Calculated properties

Task: estimate the PET-MAD-S 1.6 (machine-learned potential) result for Fr2GeAs2 (space group Ibam, No. 72).
Answer: bulk modulus B0 16 GPa

Q: What does DFT-r2SCAN give for a neutral Ge monovacancy (site 1 of 7) in SnGe (space group R3m, No. 160) (42-atom host supercell)?
A: The density of states N(E) averaged over approximately EF ± 0.4 eV is 0.193 states/eV per atom.

Task: estimate the DFT-PBEsol result for the (010) surface of ErNiC2 (space group Amm2) (4.5 Å film).
Answer: workfunction 3.74 eV

Q: What does DFT-r2SCAN give for beta-tridymite SiO2 (space group P63/mmc, No. 194) (remark: doubtful)?
A: The orientationally averaged effective hole mass (harmonic average) is 1.471 mₑ.

Q: What does r²SCAN+D3(BJ) give for InAlS3 (space group Cmc21, No. 36)?
A: The bulk modulus B0 is 40 GPa.

Q: What does DFT-HSE06 give for a (101) film of BaPt4Al4 (~8 Å thick, indexed on the ordered crystal's axes, outermost Al replaced by Zn)?
A: The calculated Eg is 0.00 eV.

Task: estimate the DFT-r2SCAN result for Ca on the Rb site in α-RbN3 (space group I4/mcm, No. 140) (1 out of 8).
Answer: lattice constant a 6.183 Å, unit-cell edge length c 7.538 Å, mean dopant-site bond length (CN = 8) 2.625 Å and volume change per atom -2.961 %

Q: What does DFT-PBEsol give for P on the Te site (next to 1 Cd and 3 Zn) in Cd2Zn2S3Te (space group P3m1, No. 156) (1 out of 6) (remark: doubtful)?
A: The net spin magnetic moment per cell is 0.262 μ_B and the maximum site-projected spin moment is 0.071 μ_B.

Q: What does DFT-HSE06 give for Zn on the Cd site (site 2 of 7) in MgCd7S4Se4 (space group P1, No. 1) (1 out of 14) (remark: doubtful: it includes the strain energy of another functional's geometry)?
A: The substitution energy is -0.19 eV.

Task: estimate the BEEF-vdW result for a neutral Zn monovacancy (site 2 of 3) in ZrPt6Zn5 (space group C2/m, No. 12) (36-atom host supercell).
Answer: density of states N(E) averaged over approximately EF ± 0.4 eV 0.269 states/eV per atom

Q: What does SevenNet-0 (machine-learned potential) give for Fe8N (space group I4/mmm) (remark: doubtful: it relaxed to a cell whose proportions differ from the given one's by over 8%)?
A: The formation energy per atom is -0.05 eV per atom.
In the lab, Fe8N (phase not stated) shows a formation enthalpy of -11.286 kJ/mol (298 K).

Q: What does DFT-HSE06 give for a neutral Pd monovacancy in Mg4IrPdGe2 (space group P-6m2, No. 187) (32-atom simulation cell, with respect to the elemental phases) (remark: doubtful: it includes the strain energy of another functional's geometry)?
A: The ΔEf is 3.13 eV.